Computed values

Lu3InN4 in C2/m, C2/m atomic arrangement with 42% mixed pairs | PBEsol | lattice constant a 10.97 Å | lattice constant b 3.334 Å | lattice constant c 5.756 Å | density 11.13 g/cm³ | mean distance to the nearest neighbour 2.334 Å
SnSi3C2Ge2 in Cmm2, at 5 GPa | PBEsol | volume 15.6 Å³/atom